{"formula": "Li4SO", "sg": "No. 123", "xc": "DFT (r2SCAN)", "remark": "doubtful: the cell and its end members may not have kept one structure", "alloy formation enthalpy from the Fm-3m parent compounds Li2O and Li2S [meV atom⁻¹]": 137.6}